Simulation summary

When a surface Hf atom (bonded to 6 O, and to O of the adsorbate; 1.8 Å below the adsorbate-free surface's top heavy atom) beside the adsorbed product of the step O-H* + O-Ti(OiPr)3* → (O)2Ti(OiPr)2* + iPrOH (earlier: Ti(OiPr)4 binds at O-H and loses OiPr as iPrOH) on (-111)-oriented monoclinic HfO2 after surface hydroxylation (2.3 × 10¹⁴ terminal and 2.3 × 10¹⁴ bridging OH groups/cm²) (coverage 0.76 per nm²) is calculated with r2SCAN ΔSCF on r2SCAN+rVV10 geometries (remark: its lab check passed, but had no case like this; the product may have lower forms; less sure for a transition metal in a compound), the Hf 4f7/2 BE shift from the substrate signal is 0.07 eV, the initial-state component of the Hf 4f7/2 binding energy shift with respect to the substrate line is 0.05 eV and the relaxation contribution to the Hf 4f7/2 chemical shift with respect to the substrate peak is 0.02 eV.